{"formula": "Hg2 Se2 Te1 Zn1", "sg": "P1", "xc": "HSE06", "remark": "doubtful: it includes the strain energy of another functional's geometry", "enthalpy of mixing ΔH_mix from the P31m end members Hg3Se2Te and Zn3Se2Te [meV/atom]": 10.23}